Simulation summary

Within r²SCAN+rVV10+SOC, AlIn₄P₂Sb₃ in Cm, no. 8 (remark: doubtful: it includes the strain energy of another functional's geometry) is found to have an enthalpy of formation of -0.25 eV/atom.

Within SevenNet-l3i5 (machine-learned potential), Ni₂Re₃Mn₃Y₄Si₈ in I4̄2m, no. 121 is found to have an enthalpy of formation of -0.64 eV/atom.

Within PET-OMAD-S (machine-learned potential), ScPt2Zn in P4/mmm is found to have an enthalpy of formation of -0.95 eV/atom.

Within DFT-HSE06, NbMo5 in C2/m (remark: doubtful: it includes the strain energy of another functional's geometry) is found to have an enthalpy of formation of -0.06 eV/atom.